* amorphous In-Zn oxide (In:Zn = 1:1), O atom (bonded to 3 In; 3.71 Å from the defect) at interstitial H (charge -1; as a hydroxyl; nearest metals Zn at 2.6 Å, Zn at 2.6 Å, In at 2.7 Å, In at 2.7 Å and Zn at 3.0 Å): HSE06 on r2SCAN geometries (remark: such values missed their lab check; a learned potential made the glass; it may ionize in a larger cell; metals trap two of the electrons, and in HSE06 such forms are almost never as stable as charge +1; includes a lasting rearrangement of the glass) ¹⁷O QCC (C_Q) 4.99 MHz
* a-Ga-Zn-O (cation ratio Ga:Zn = 1:5), O atom (bonded to 4 Zn at 1.87 to 2.07 Å), melt-quench model no. 4, without defects: r2SCAN with semicore states (remark: such values missed their lab check; a learned potential made the glass) ¹⁷O QCC (C_Q) -2.24 MHz
* a-In–Ga–Zn–O with cation ratio In:Ga:Zn = 2:1:2, O atom (bonded to 2 In and 2 Zn; 3.32 Å from the defect) at interstitial H (charge +1; as a hydroxyl; nearest metals Zn at 2.5 Å, In at 2.7 Å, Zn at 2.7 Å, In at 2.8 Å and In at 3.5 Å): HSE06 on r2SCAN geometries (remark: such values missed their lab check; a learned potential made the glass; includes a lasting rearrangement of the glass) ¹⁷O QCC (C_Q) 1.28 MHz
* a-In-Ga-O (cation ratio In:Ga = 1:1), O atom (bonded to 1 In and 2 Ga; 3.18 Å from the defect) at an O vacancy holding two H (charge +2; as one H on metal and a hydroxyl; the missing O was bonded to 3 Ga; nearest metals Ga at 1.9 Å, Ga at 2.0 Å, Ga at 2.4 Å, In at 3.3 Å and Ga at 3.3 Å): LAK on r2SCAN geometries (remark: such values missed their lab check; a learned potential made the glass) ¹⁷O QCC (C_Q) 5.20 MHz
* a-In–Ga–Zn–O with cation ratio In:Ga:Zn = 1:4:1, O atom (bonded to 2 Ga and 1 Zn; to 2 Ga and 2 Zn without the defect; 3.77 Å from the defect) at interstitial H (charge -1; as H on metal; nearest metals Zn at 1.8 Å, In at 1.9 Å, Ga at 2.9 Å, Zn at 2.9 Å and In at 3.1 Å): HSE06 on r2SCAN geometries (remark: such values missed their lab check; a learned potential made the glass; usually not the lowest form at this charge) ¹⁷O QCC (C_Q) 5.23 MHz
* a-In–Ga–Zn–O with cation ratio In:Ga:Zn = 3:1:2, O atom (bonded to 1 In and 3 Zn; 3.04 Å from the defect) at an O vacancy holding one H (charge +1; as H on metal; the missing O was bonded to 1 In and 2 Zn; nearest metals Zn at 1.9 Å, Zn at 2.0 Å, In at 2.1 Å, In at 3.3 Å and Ga at 3.4 Å): HSE06 on r2SCAN geometries (remark: such values missed their lab check; a learned potential made the glass) ¹⁷O QCC (C_Q) 2.99 MHz
* a-Ga-Zn-O (cation ratio Ga:Zn = 1:1), O atom (bonded to 1 Ga and 3 Zn; 3.24 Å from the defect) at an O vacancy holding one H (charge -1; as H on metal; the missing O was bonded to 1 Ga and 2 Zn; nearest metals Zn at 1.5 Å, Zn at 2.1 Å, Ga at 2.7 Å, Ga at 2.9 Å and Ga at 3.4 Å): HSE06 on r2SCAN geometries (remark: such values missed their lab check; a learned potential made the glass; metals trap two of the electrons) ¹⁷O QCC (C_Q) 2.04 MHz
* a-Ga-Zn-O (cation ratio Ga:Zn = 5:1), O atom (bonded to 2 Ga; to 2 Ga and 1 Zn without the defect; 3.84 Å from the defect) at interstitial H (charge -1; as a hydroxyl; nearest metals Ga at 2.3 Å, Ga at 2.4 Å, Ga at 2.6 Å, Ga at 2.7 Å and Zn at 3.1 Å): HSE06 on r2SCAN geometries (remark: such values missed their lab check; a learned potential made the glass; metals trap two of the electrons; the sign means little, as η is near 1) ¹⁷O QCC (C_Q) -4.82 MHz
* a-In-Ga-O (cation ratio In:Ga = 1:2), O atom (bonded to 3 Ga; 3.42 Å from the defect) at interstitial H (charge -1; as a hydroxyl; nearest metals Ga at 2.5 Å, In at 2.7 Å, Ga at 3.1 Å, In at 3.2 Å and Ga at 3.2 Å): HSE06 on r2SCAN geometries (remark: such values missed their lab check; a learned potential made the glass; the structure isn't a minimum in HSE06; metals trap two of the electrons, and in HSE06 such forms are almost never as stable as charge +1; includes a lasting rearrangement of the glass) ¹⁷O QCC (C_Q) 5.86 MHz
* a-In–Ga–Zn–O with cation ratio In:Ga:Zn = 4:1:1, O atom (bonded to 1 In, 1 Ga and 1 Zn; 2.75 Å from the defect) at an O vacancy holding one H (charge -1; as H on metal; the missing O was bonded to 2 In, 1 Ga and 1 Zn; nearest metals Zn at 2.0 Å, In at 2.2 Å, In at 2.3 Å, Ga at 2.5 Å and Ga at 3.3 Å): LAK on r2SCAN geometries (remark: such values missed their lab check; a learned potential made the glass; it may ionize in a larger cell; metals trap two of the electrons, and in HSE06 such forms are almost never as stable as charge +1) ¹⁷O QCC (C_Q) 5.46 MHz
* amorphous In-Ga-Zn oxide (In:Ga:Zn = 3:2:1), O atom (bonded to 1 In and 2 Ga; 2.81 Å from the defect) at an O vacancy (charge 0; the missing O was bonded to 1 In and 2 Ga; nearest metals Ga at 1.5 Å, Ga at 1.7 Å, In at 2.7 Å, Ga at 3.3 Å and Zn at 3.6 Å): DFT (r2SCAN) (remark: such values missed their lab check; a learned potential made the glass) ¹⁷O QCC (C_Q) 5.11 MHz, EFG asymmetry parameter η 0.15
* amorphous form of InGaZnO$_4$, O atom (bonded to 1 In, 1 Ga and 1 Zn; 3.22 Å from the defect) at an O vacancy (charge +2; the missing O was bonded to 2 In and 2 Ga; nearest metals In at 2.2 Å, Ga at 2.3 Å, Ga at 2.4 Å, In at 2.7 Å and Ga at 3.3 Å): LAK on r2SCAN geometries (remark: such values missed their lab check; a learned potential made the glass; the sign means little, as η is near 1) ¹⁷O QCC (C_Q) 3.71 MHz
* amorphous Ga-Zn oxide (Ga:Zn = 2:1), O atom (bonded to 1 Ga and 2 Zn; 2.58 Å from the defect) at an O vacancy holding two H (charge 0; as two H on metals; the missing O was bonded to 3 Ga; nearest metals Ga at 1.8 Å, Ga at 2.1 Å, Ga at 2.2 Å, Zn at 3.4 Å and Ga at 3.5 Å): HSE06 on r2SCAN geometries (remark: such values missed their lab check; a learned potential made the glass) ¹⁷O QCC (C_Q) 5.60 MHz
* amorphous In-Ga oxide (In:Ga = 2:1), O atom (bonded to 3 In; 3.39 Å from the defect) at an O vacancy holding one H (charge -1; as H on metal; the missing O was bonded to 1 In and 2 Ga; nearest metals In at 1.5 Å, Ga at 2.1 Å, Ga at 2.1 Å, In at 3.2 Å and Ga at 3.4 Å): DFT (r2SCAN) (remark: such values missed their lab check; a learned potential made the glass; the structure isn't a minimum in HSE06; it may ionize in a larger cell; metals trap two of the electrons, and in HSE06 such forms are almost never as stable as charge +1) ¹⁷O QCC (C_Q) 5.38 MHz, EFG asymmetry parameter η 0.30
* a-Ga-Zn-O (cation ratio Ga:Zn = 1:2), O atom (bonded to 1 Ga and 3 Zn; 3.98 Å from the defect) at interstitial H (charge -1; as a hydroxyl; nearest metals Ga at 2.3 Å, Ga at 2.5 Å, Ga at 2.5 Å, Zn at 3.0 Å and Zn at 3.5 Å): DFT (r2SCAN) (remark: such values missed their lab check; a learned potential made the glass; metals trap two of the electrons, and in HSE06 such forms are almost never as stable as charge +1) ¹⁷O QCC (C_Q) 3.13 MHz, EFG asymmetry parameter η 0.38
* a-In-Zn-O (cation ratio In:Zn = 2:1), O atom (bonded to 1 In and 2 Zn at 1.90 to 2.19 Å), melt-quench model no. 7, without defects: LAK on r2SCAN geometries (remark: such values missed their lab check; a learned potential made the glass) ¹⁷O QCC (C_Q) -1.86 MHz
* a-In–Ga–Zn–O with cation ratio In:Ga:Zn = 5:1:6, O atom (bonded to 3 In and 1 Ga at 1.87 to 2.43 Å), melt-quench model no. 7, without defects: r2SCAN with semicore states (remark: such values missed their lab check; a learned potential made the glass) ¹⁷O QCC (C_Q) -3.69 MHz
* amorphous In-Zn oxide (In:Zn = 1:2), O atom (bonded to 4 Zn; 3.05 Å from the defect) at an O vacancy (charge +2; the missing O was bonded to 2 In and 2 Zn; nearest metals Zn at 2.2 Å, In at 2.5 Å, Zn at 2.6 Å, In at 2.6 Å and Zn at 3.3 Å): HSE06 on r2SCAN geometries (remark: such values missed their lab check; a learned potential made the glass) ¹⁷O QCC (C_Q) -3.06 MHz
* a-In-Ga-O (cation ratio In:Ga = 1:5), O atom (neighbours Ga at 1.96 Å (which has 4 O), Ga at 1.97 Å (4 O), In at 2.18 Å (5 O), In at 2.38 Å (6 O); 2.25 Å from the defect) at an O vacancy (charge +2; the missing O was bonded to 1 In and 2 Ga; nearest metals Ga at 2.1 Å, In at 2.3 Å, Ga at 3.1 Å, Ga at 3.5 Å and In at 3.6 Å): LAK on r2SCAN geometries (remark: such values missed their lab check; a learned potential made the glass) ¹⁷O QCC (C_Q) 3.55 MHz, EFG asymmetry parameter η 0.74
* a-In–Ga–Zn–O with cation ratio In:Ga:Zn = 1:2:1, O atom (bonded to 1 In and 2 Ga; 2.92 Å from the defect) at an O vacancy with one H 3.5 Å away (charge -1; as H on metal; the missing O was bonded to 1 In and 2 Ga; the metals nearest to the vacant site are In at 1.5 Å, Ga at 1.7 Å, In at 2.6 Å, Ga at 2.9 Å and Ga at 3.2 Å): HSE06 on r2SCAN geometries (remark: such values missed their lab check; a learned potential made the glass; metals trap two of the electrons, and in HSE06 such forms are almost never as stable as charge +1) ¹⁷O QCC (C_Q) 6.18 MHz
* a-In–Ga–Zn–O with cation ratio In:Ga:Zn = 1:3:6, O atom (bonded to 2 Ga and 1 Zn; 3.95 Å from the defect) at an O vacancy with one H 2.3 Å away (charge -1; as H on metal; the missing O was bonded to 1 Ga and 3 Zn; the metals nearest to the vacant site are Ga at 1.5 Å, Zn at 1.7 Å, Zn at 1.7 Å, Zn at 2.6 Å and In at 3.4 Å): LAK on r2SCAN geometries (remark: such values missed their lab check; a learned potential made the glass; metals trap two of the electrons, and in HSE06 such forms are almost never as stable as charge +1) ¹⁷O QCC (C_Q) 4.29 MHz
* a-In-Zn-O (cation ratio In:Zn = 1:5), O atom (bonded to 1 In and 3 Zn; 3.50 Å from the defect) at interstitial H (charge +1; as a hydroxyl; nearest metals Zn at 2.2 Å, Zn at 2.4 Å, Zn at 2.6 Å, Zn at 2.7 Å and In at 2.8 Å): HSE06 on r2SCAN geometries (remark: such values missed their lab check; a learned potential made the glass) ¹⁷O QCC (C_Q) 1.44 MHz
* amorphous Ga2O3, O atom (bonded to 3 Ga at 1.89 to 1.90 Å), defect-free, quenched sample 7: r2SCAN with semicore states (remark: such values missed their lab check; a learned potential made the glass) ¹⁷O QCC (C_Q) 5.76 MHz
* amorphous In-Ga oxide (In:Ga = 3:1), O atom (bonded to 2 In and 1 Ga; to 3 In and 1 Ga without the defect; 3.21 Å from the defect) at interstitial H (charge -1; as H on metal; nearest metals In at 1.8 Å, In at 1.9 Å, In at 3.0 Å, In at 3.1 Å and In at 3.1 Å): HSE06 on r2SCAN geometries (remark: such values missed their lab check; a learned potential made the glass; usually not the lowest form at this charge) ¹⁷O QCC (C_Q) 3.17 MHz
* a-In–Ga–Zn–O with cation ratio In:Ga:Zn = 4:2:3, O atom (bonded to 3 In; to 3 In and 1 Zn without the defect; 2.76 Å from the defect) at an O vacancy holding two H (charge 0; as two H on metals; the missing O was bonded to 1 In, 1 Ga and 2 Zn; nearest metals Ga at 1.6 Å, Zn at 1.9 Å, In at 2.5 Å, Zn at 2.7 Å and Zn at 3.4 Å): LAK on r2SCAN geometries (remark: such values missed their lab check; a learned potential made the glass) ¹⁷O QCC (C_Q) 4.06 MHz
* a-In–Ga–Zn–O with cation ratio In:Ga:Zn = 2:1:3, O atom (bonded to 1 In and 2 Ga; 2.97 Å from the defect) at interstitial H (charge +1; as a hydroxyl; nearest metals Zn at 2.4 Å, Zn at 2.5 Å, In at 2.5 Å, Ga at 2.7 Å and In at 2.7 Å): LAK on r2SCAN geometries (remark: such values missed their lab check; a learned potential made the glass; includes a lasting rearrangement of the glass) ¹⁷O QCC (C_Q) 4.51 MHz
* a-In–Ga–Zn–O with cation ratio In:Ga:Zn = 2:3:1, O atom (bonded to 2 In, 1 Ga and 1 Zn at 1.90 to 2.40 Å), melt-quench model no. 8, without defects: LAK on r2SCAN geometries (remark: such values missed their lab check; a learned potential made the glass) ¹⁷O QCC (C_Q) 3.63 MHz
* amorphous In-Zn oxide (In:Zn = 5:1), O atom (bonded to 3 In and 1 Zn at 2.02 to 2.63 Å), defect-free, quenched sample 5: LAK on r2SCAN geometries (remark: such values missed their lab check; a learned potential made the glass) ¹⁷O QCC (C_Q) 2.96 MHz